SevenNet-0 (machine-learned potential) gives Rh₃Hf₂Y₂ (R-3m) a polycrystalline shear modulus in the Voigt-Reuss-Hill approximation of 17.94 GPa, a Hill Young's modulus EH of 50.21 GPa, an elastic stiffness c11 of 107.1 GPa, an elastic stiffness c12 of 80.78 GPa, an elastic stiffness c13 of 71.31 GPa and an elastic stiffness c33 of 93.10 GPa. rVV10 gives C₁₇Fe₅PtO₁₆ (P-1) a polycrystalline shear modulus in the Voigt-Reuss-Hill approximation of 4.68 GPa, a Hill Young's modulus EH of 12.41 GPa and a polycrystalline Poisson's ratio ν (Hill average) of 0.326. MACE-MPA-0 (machine-learned potential) gives NiRuTi₂As₂ (I-42d) a polycrystalline shear modulus in the Voigt-Reuss-Hill approximation of 50.11 GPa, a Hill Young's modulus EH of 136.3 GPa, an elastic stiffness c11 of 225.8 GPa, an elastic stiffness c12 of 136.0 GPa, an elastic stiffness c13 of 129.4 GPa and an elastic stiffness c33 of 222.6 GPa. MACE-MPA-0 (machine-learned potential) gives Co₃Mn₂Ge (P-3m1) a polycrystalline shear modulus in the Voigt-Reuss-Hill approximation of 96.41 GPa, a Hill Young's modulus EH of 247.1 GPa, an elastic stiffness c11 of 354.9 GPa, an elastic stiffness c12 of 126.4 GPa, an elastic stiffness c13 of 94.57 GPa and an elastic stiffness c33 of 356.1 GPa. PET-OMat-S (machine-learned potential) predicts that SnTa₈ (I4/mmm) has a polycrystalline shear modulus in the Voigt-Reuss-Hill approximation of 55.67 GPa, a Hill Young's modulus EH of 150.5 GPa, an elastic stiffness c11 of 213.5 GPa, an elastic stiffness c12 of 158.9 GPa, an elastic stiffness c13 of 137.0 GPa and an elastic stiffness c33 of 229.7 GPa. MACE-MPA-0 (machine-learned potential) predicts that Zn₃Pt₅ (Cmmm) has a polycrystalline shear modulus in the Voigt-Reuss-Hill approximation of 64.63 GPa, a Hill Young's modulus EH of 173.9 GPa, a polycrystalline Poisson's ratio ν (Hill average) of 0.345, an isotropic aggregate VP of 4.087 km s⁻¹, a transverse sound velocity vt of the polycrystalline aggregate of 1.988 km s⁻¹ and a Debye temperature from elastic constants of 270.4 K. SevenNet-0 (machine-learned potential) predicts that Ca2CrRh3 (R-3m) has a polycrystalline shear modulus in the Voigt-Reuss-Hill approximation of 21.96 GPa, a Hill Young's modulus EH of 61.75 GPa, an elastic stiffness c11 of 150.3 GPa, an elastic stiffness c12 of 89.25 GPa, an elastic stiffness c13 of 88.67 GPa and an elastic stiffness c33 of 148.5 GPa. PET-OMat-S (machine-learned potential) predicts that Al₄B₃P₇ (Imm2) has a polycrystalline shear modulus in the Voigt-Reuss-Hill approximation of 68.18 GPa, a Hill Young's modulus EH of 168.3 GPa, a polycrystalline Poisson's ratio ν (Hill average) of 0.234, a Vickers hardness HV from an empirical formula of 10.30 GPa, an isotropic aggregate VP of 8.775 km s⁻¹ and a transverse sound velocity vt of the polycrystalline aggregate of 5.167 km s⁻¹. MACE-MPA-0 (machine-learned potential) gives Pt₈Rh (I4/mmm) a polycrystalline shear modulus in the Voigt-Reuss-Hill approximation of 59.50 GPa, a Hill Young's modulus EH of 165.3 GPa, an elastic stiffness c11 of 340.9 GPa, an elastic stiffness c12 of 183.0 GPa, an elastic stiffness c13 of 220.1 GPa and an elastic stiffness c33 of 299.9 GPa. PET-OMat-S (machine-learned potential) gives ErCsS₂ (P6₃/mmc) (remark: not the ground state) a polycrystalline shear modulus in the Voigt-Reuss-Hill approximation of 24.91 GPa, a Hill Young's modulus EH of 62.36 GPa, an elastic stiffness c11 of 77.29 GPa, an elastic stiffness c12 of 24.71 GPa, an elastic stiffness c13 of 22.20 GPa and an elastic stiffness c33 of 83.88 GPa. PET-OMat-S (machine-learned potential) predicts that V₂MoGe (Ama2) has a polycrystalline shear modulus in the Voigt-Reuss-Hill approximation of 91.01 GPa, a Hill Young's modulus EH of 235.0 GPa, a polycrystalline Poisson's ratio ν (Hill average) of 0.291, an isotropic aggregate VP of 6.220 km s⁻¹, a transverse sound velocity vt of the polycrystalline aggregate of 3.376 km s⁻¹ and a Debye temperature from elastic constants of 464.6 K. MACE-MPA-0 (machine-learned potential) predicts that CoPd4Al5 (P4/mmm) has a polycrystalline shear modulus in the Voigt-Reuss-Hill approximation of 52.32 GPa, a Hill Young's modulus EH of 141.5 GPa, an elastic stiffness c11 of 203.7 GPa, an elastic stiffness c12 of 130.9 GPa, an elastic stiffness c13 of 146.4 GPa and an elastic stiffness c33 of 184.4 GPa.